At the r2SCAN meta-GGA level, LiBO2 (lithium metaborate) (Pna2_1) (temperature: 80) shows a r2SCAN Boltzmann-transport lattice thermal conductivity κ_l along the best-conducting direction at 80 K of 791.97 W/(m·K), an average lattice thermal conductivity κ_L at 80 K without isotope scattering (Boltzmann transport equation, r2SCAN) of 851.63 W/(m·K), a four-phonon contribution to the total scattering rate of heat-carrying phonons at 80 K (BTE, r2SCAN) of 0.0 %, a thermal-conductivity-weighted median phonon mean free path at 80 K from r2SCAN BTE calculations of 7621.6 nm, a lattice thermal conductivity κ_a at 80 K from r2SCAN BTE calculations of 630.92 W/(m·K) and a lattice thermal conductivity along the b axis at 80 K (BTE, r2SCAN) of 791.97 W/(m·K).

At the r2SCAN meta-GGA level, VB3 (R-3m) (spin-orbit: if heavy) shows a logarithmic average phonon frequency ω_log in r2SCAN, including any spin-orbit correction of 43.6 meV, a clean-limit λ_L (r2SCAN, SOC-corrected where applicable) of 67 nm, a clean-limit coherence length (r2SCAN, with any SOC correction) of 61 nm, a spread of the SC gap Δ(k) over the FS (r2SCAN, incl. any SOC correction) of 55 % and an electron–phonon coupling constant times mean square phonon energy (r2SCAN, including any spin–orbit correction) of 1775 meV².

According to r2SCAN meta-GGA, the (10-12) surface of Li2Hg (P6_222) has a specific surface energy of 0.61 J/m^2.

At the r2SCAN meta-GGA level, LaTcO5 (P4/nmm) shows a shear modulus of elasticity of 9 GPa and a Young's modulus E of 24 GPa.